Calculated properties

Pna21 ZnGeN2(010) on P-4m2 Si3Ge(112) [diamond structure (110)]; r2SCAN+rVV10; work of separation 2.69 J m⁻²; shortest distance across the interface 1.75 Å; interfacial dipole -0.15 eV
Zr(0001)/single-layer WS2 junction; r2SCAN+rVV10 with HSE06 band edges (remark: this method failed a lab check: a barrier's change between two contacts, against spectra); n-SBH 0.772 eV; p-SBH 1.295 eV
I4/mmm Pa(110)/C2/m Ga2O3(100); r2SCAN+rVV10 (remark: this method failed a lab check: work of separation); work of separation 1.81 J m⁻²
Hf-ended orthorhombic perovskite-type SrHfO3(101)/Fe(110) interface; r2SCAN+rVV10 (remark: this method failed a lab check: a work of adhesion's change between two substrates); work of separation 1.88 J m⁻²; adhesion energy Wad (capped at twice the metal's surface energy) 1.88 J m⁻²; wetting angle 110 °
I4/mcm FeSn2(110)/P6_3/mmc Nb2AlC(0001); r2SCAN+rVV10; work of separation 3.58 J m⁻²; shortest distance across the interface 2.74 Å; contact potential -0.36 eV
I4/mmm Li2CN2(101)/P-6m2 InSe(0001) stack; r2SCAN+rVV10 with HSE06 band edges; valence band offset ΔEv (positive if lower in the substrate) 0.38 eV; conduction band offset ΔEc (positive if lower in the substrate) 4.19 eV
LuSi/Si(111) metal-semiconductor junction, with N segregation; r2SCAN meta-GGA; interfacial energy σ 0.34 J m⁻²
β-YF3-type YF3(010)/Pd(111) interface; r2SCAN+rVV10 (remark: this method failed a lab check: a work of adhesion's change between two substrates); work of separation 0.50 J m⁻²; adhesion energy Wad (capped at twice the metal's surface energy) 0.50 J m⁻²; wetting angle 137 °
amorphous Be0.9Ta0.1O1.15 on 4H-SiC; dielectric-dependent PBE0 (remark: a learned potential made the glass); calculated dielectric film band gap (Eg) 7.584 eV
Cmcm ScGe(010) on P-1 CaGe2O5(100); r2SCAN+rVV10; shortest distance across the interface 1.99 Å; interfacial dipole -2.62 eV
monolayer MoSi2N4 on TiN(110); r2SCAN+rVV10 with HSE06 band edges (remark: this method failed a lab check: a barrier's change between two contacts, against spectra); n-SBH -0.048 eV; p-SBH 2.425 eV
C_Si substitutional defect at the Si(001)-SiO2 interface, rough-interface model, sheet concentration of 1.69×10¹⁴ atoms/cm²; HSE06 hybrid DFT (remark: energies inside the oxide are probably several eV too high; a lone dopant may differ; an idealized interface; this method failed its lab check); energy on the substitutional site in the interior of Si relative to the main interface site 0.80 eV; E_rel (substitutional, Si atomic layer 2, main interface site = 0) 0.00 eV; E(Si site, bulk SiO2) − E(main interface site) 6.04 eV
GaN with a Ta0.9Si0.1O1.78N0.45 overlayer; r2SCAN meta-GGA (remark: a learned potential made the glass); volumetric mass density of the gate dielectric 6.982 g/cm^3; high-frequency dielectric constant of the insulator 4.517
TaNi3/AlGaN2(000-1) metal-semiconductor junction; r2SCAN meta-GGA; interfacial energy σ 2.99 J m⁻²
P4_2/mnm CrO2(100)/Fm-3m YPo(100); r2SCAN+rVV10; work of separation 3.38 J m⁻²; shortest distance across the interface 1.97 Å; contact potential 3.08 eV
I4/mmm MoSi2(001) on Fm-3m GeTe(100); r2SCAN+rVV10; shortest distance across the interface 2.44 Å; interfacial dipole 0.19 eV
Fm-3m ErAs(100)/F-43m SiC(110); r2SCAN+rVV10; shortest distance across the interface 2.05 Å; interfacial dipole -1.00 eV
I-42d CuGaSe2(110)/F-43m AlAs(110) stack; HSE06 hybrid DFT; valence band offset ΔEv (positive if lower in the substrate) 0.15 eV
R-3m CuAlO2(11-20)/P4_12_12 SiO2(101) stack; r2SCAN+rVV10 with HSE06 band edges; valence band offset ΔEv (positive if lower in the substrate) 2.61 eV; conduction band offset ΔEc (positive if lower in the substrate) -1.45 eV
4H SiC(11-20) on Pna21 CdP2(100); r2SCAN+rVV10 with HSE06 band edges; valence band offset ΔEv (positive if lower in the substrate) -0.70 eV; conduction band offset ΔEc (positive if lower in the substrate) 0.32 eV
P6_3/mmc BaAgP(10-10)/I4_1/amd ZrSiO4(110) stack; r2SCAN+rVV10 with HSE06 band edges; valence band offset ΔEv (positive if lower in the substrate) 5.02 eV; conduction band offset ΔEc (positive if lower in the substrate) -0.73 eV
P6_3mc MgTe(11-20)/C2/m As2Te3(001) stack; r2SCAN+rVV10 with HSE06 band edges; valence band offset ΔEv (positive if lower in the substrate) -0.99 eV; conduction band offset ΔEc (positive if lower in the substrate) 1.46 eV
Ti-ended aluminium diboride-type TiB2(0001)/Ni(111) interface; r2SCAN+rVV10; equilibrium interface separation deq 2.08 Å
I-42d ZnSnP2(110)/F-43m GaP(110) stack; r2SCAN+rVV10 with HSE06 band edges (remark: not checked against measurements); valence band offset ΔEv (positive if lower in the substrate) 0.15 eV; conduction band offset ΔEc (positive if lower in the substrate) -0.34 eV
Zr2Cu/3C-SiC(110) metal-semiconductor junction; r2SCAN meta-GGA; interfacial energy σ 1.35 J m⁻²
F-43m GaP(110)/Ama2 Sr2GeSe4(100); r2SCAN+rVV10; work of separation 0.51 J m⁻²; shortest distance across the interface 2.51 Å; interfacial dipole 1.61 eV
Ca2N/CdTe(001) metal-semiconductor junction; r2SCAN with HSE06 band edges (remark: this method failed its lab check); n-SBH -0.10 eV; p-SBH 1.34 eV
Fm-3m YB12(110) on P-4m2 CdZnTe2(100) [zincblende (110)]; r2SCAN+rVV10 with HSE06 band edges (remark: this method failed a lab check: a barrier's change between two metals on one substrate); n-SBH 0.73 eV; p-SBH 0.80 eV
Cmcm InPO4(010)/Pmn2_1 Ag3PS4(110); r2SCAN+rVV10; work of separation 0.32 J m⁻²; shortest distance across the interface 2.46 Å; interfacial dipole 0.18 eV
crystalline VN deposited on ZrO2, with 2 O/nm² at the interface; r2SCAN with HSE06 band edges (remark: a learned potential made the glass; doubtful); p-SBH 3.446 eV
amorphous SiO2/largely crystalline HfO2 with an oxide layer of 50% Eu and 50% La; r2SCAN meta-GGA (remark: a learned potential made the glass); ΔVth -0.536 V; added stack thickness Δt 2.835 Å; relative energy per cation (crystalline oxide = 0) -0.355 eV
F-43m ZnTe(100)/F-43m AlSb(100) stack, fit 2; r2SCAN+rVV10; valence band offset ΔEv (positive if lower in the substrate) 0.04 eV